Calculated properties

According to r2SCAN, Au3 Ir3 La8 Rh1 [#166] has a N(E) within ~0.4 eV of EF of 0.586 states/eV per atom.
At the optB88-vdW level, a neutral silicon interstitial in La2 Ni3 Si4 Zn1 [#115] (calculated in a cell of 30 atoms) shows a N(E) within ~0.4 eV of EF of 0.359 states/eV per atom.
According to optB88-vdW, a vanadium atom occupying a titanium lattice site in Si2 Ti1 Zr2 [#127] (1/6 substitution) has a N(E) within ~0.4 eV of EF of 0.827 states/eV per atom.
According to r²SCAN+rVV10, Ni3In [Pm-3m] has a N(E) within ~0.4 eV of EF of 0.724 states/eV per atom, a spin polarization P close to the Fermi level of -53.15 % and a maximum site-projected spin moment of 0.353 μB.
At the r²SCAN+SOC level, a potassium atom occupying a strontium lattice site (next to 12 Al, 3 Ca and 1 Sr) in ordered Sr0.75Ca0.25Al2 [#160] (1/12 substitution) shows a N(E) within ~0.4 eV of EF of 0.494 states/eV per atom.
According to LDA, La1 Ni6 Si4 [#187] has a N(E) within ~0.4 eV of EF of 0.572 states/eV per atom.
According to mBEEF, a neutral aluminum-on-magnesium antisite defect (16-fold site) in Al9 Mg5 [#166] (calculated in a cell of 56 atoms) has a N(E) within ~0.4 eV of EF of 0.393 states/eV per atom.
According to r2SCAN, Ta [Im-3m] has a N(E) within ~0.4 eV of EF of 1.295 states/eV per atom.
At the r²SCAN+SOC level, a tungsten atom occupying a vanadium lattice site in Ir3 V1 Y2 [#166] (1/4 substitution) shows a N(E) within ~0.4 eV of EF of 0.559 states/eV per atom.
According to PBEsol, a neutral tantalum-on-titanium antisite defect in Co4 Ir2 Ta1 Ti1 [#25] (calculated in a cell of 32 atoms) has a N(E) within ~0.4 eV of EF of 0.976 states/eV per atom.
At the HSE12s level, S2 Se2 V1 W1 [#1] shows a N(E) within ~0.4 eV of EF of 0.372 states/eV per atom.
According to r²SCAN+D3(BJ), a neutral vanadium vacancy (site 1 of 2) in Ga1 N1 V3 [#63] (calculated in a cell of 30 atoms) has a N(E) within ~0.4 eV of EF of 0.686 states/eV per atom.